Computed values

| Formula | Space group | Theory | Result |
|---|---|---|---|
| Cs₂NaVF₆ | C2/m | r2SCAN+U | depth of the opposite-spin VBM below the overall VBM 3.45 eV; fully spin-polarised energy range at the bottom of the conduction band 1.25 eV |
| ZnInGa4 | C2/m | r2SCAN meta-GGA | bare plasma frequency ωpl 6.81 eV; root mean square (RMS) electron velocity on the Fermi surface 9.90 ×10⁵ m/s; λ × ρ0 11.2 ×10⁻¹⁶ Ω m²; min. plasma freq. 6.02 eV; largest intraband plasma frequency 7.94 eV; figure of merit ρλ along the optimal transport axis 8.68 ×10⁻¹⁶ Ω m² |
| SrNiGa₆ | P4/mmm | r2SCAN meta-GGA | average Bader volume of Sr 18.6 Å3; average Bader volume of Ni 15.0 Å3; average Bader volume of Ga 18.8 Å3 |
| Eu3Ag2 | P4/mbm | r2SCAN meta-GGA | magnetization 1.70 T; spin polarization ratio at the Fermi level 43 % |
| MgIn₂Bi₂ | Cm | r2SCAN+rVV10 | 400–700 nm absorption cross section per volume of a sphere in water in the small-particle limit 9.9 μm²/μm³; 700–1350 nm absorption cross section per volume of a sphere in water in the small-particle limit 3.1 μm²/μm³ |
| Sr₆YGa(BO₃)₆ | R3̄ | GW (G0W0@r2SCAN) | calculated direct gap Eg^dir 7.73 eV; quasiparticle renormalization factor Z at the VBM 0.80; renormalisation factor Z at the conduction-band minimum 0.86; calculated Eg (with SOC) 7.65 eV; calculated lowest direct energy gap with spin–orbit effects 7.73 eV |
| Ca(SCN)2·4H2O | P3221 | r2SCAN+rVV10 | bulk elastic modulus 24 GPa |
| CsAuTiSe₃ | C2/m | r2SCAN+rVV10 | average Bader volume of Cs 39.7 Å3; average Bader volume of Au 27.5 Å3; average Bader volume of Ti 10.4 Å3; average Bader volume of Se 36.2 Å3 |
| Ca₂Al₇ | R3̄m | r2SCAN meta-GGA | mean net atomic charge of Ca from Bader analysis 1.30 e; mean net atomic charge of Al from Bader analysis -0.37 e |
| Ni₂GaAl | Fm3̄m | r2SCAN meta-GGA | imaginary dielectric function ε2 (interband only) at 0.5 eV 1.8; imaginary dielectric function ε2 (interband only) at 0.75 eV 1.2; imaginary dielectric function ε2 (interband only) at 1 eV 1.5; imaginary dielectric function ε2 (interband only) at 1.25 eV 3.3; imaginary dielectric function ε2 (interband only) at 1.5 eV 4.1; imaginary dielectric function ε2 (interband only) at 2 eV 6.3 |
| C₁₀H₁₃Cl₂N₃O₄ | P1̄ | r2SCAN+rVV10 | calculated E_gap 3.50 eV |
| Mg8CuAu2 | Immm | r2SCAN meta-GGA | reflectivity (450 nm) 75 %; reflectivity (550 nm) 73 %; reflectivity (633 nm) 68 %; reflectivity (650 nm) 66 % |
| Ti4Nb2Ga3C3 | C2/c | r2SCAN meta-GGA | volume per atom 13.8 A^3/atom |
| Ag₅BiO₄ | P2₁/c | r2SCAN meta-GGA | shear elastic modulus 13.1 GPa; Young modulus 36.6 GPa; Poisson's ratio ν 0.40; ρ 8.19 g/cc; inverse volume compressibility 53.8 GPa; A^U 1.4 |
| La2Y | Immm | r2SCAN meta-GGA | La–Y nearest-neighbor distance 3.57 Å |
| MgZrCo | Cmcm | r2SCAN meta-GGA | average Bader volume of Mg 17.2 Å3; average Bader volume of Zr 16.6 Å3; average Bader volume of Co 21.9 Å3 |
| Cs₃TlCe₂Se₆ | C2/m | r2SCAN+rVV10 | calculated lowest direct energy gap with spin–orbit effects 0.52 eV |
| RhAuBi₂ | P3̄m1 | r2SCAN meta-GGA | partial DOS of Rh 4d states at EF per eV and Rh atom 0.70; partial DOS of Au 5d states at EF per eV and Au atom 0.18; partial DOS of Bi 6s states at EF per eV and Bi atom 0.054; partial DOS of Bi 6p states at EF per eV and Bi atom 0.56 |
| Sr₂Ru₂CP₂ | C2/m | r2SCAN meta-GGA | E_f -0.81 eV atom⁻¹ |
| Zr₂Fe₃Rh | P6₃/mmc | r2SCAN meta-GGA | maximum ρλ over the transport axes 18.9 ×10⁻¹⁶ Ω m² |
| Y2MnNi3As4 | P-4m2 | r2SCAN meta-GGA | partial DOS of Y 4d states at EF per eV and Y atom 0.25; partial DOS of Mn 3d states at EF per eV and Mn atom 0.46; partial DOS of Ni 3d states at EF per eV and Ni atom 0.50; partial DOS of As 4s states at EF per eV and As atom 0.040; partial DOS of As 4p states at EF per eV and As atom 0.22 |
| BaAu₂GaSi | P4/nmm | r2SCAN meta-GGA | partial DOS of Ba 5d states at EF per eV and Ba atom 0.55; partial DOS of Au 5d states at EF per eV and Au atom 0.13; partial DOS of Ga 4s states at EF per eV and Ga atom 0.058; partial DOS of Ga 4p states at EF per eV and Ga atom 0.57; partial DOS of Si 3p states at EF per eV and Si atom 0.61 |
| X2-Sc₂SiO₅ | - | r2SCAN meta-GGA | stiffness matrix element C46 10.3 GPa |
| CaGa2Al2 | I4/mmm | r2SCAN meta-GGA | imaginary dielectric function ε2 (interband only) at 3 eV 24; imaginary dielectric function ε2 (interband only) at 5 eV 5.6 |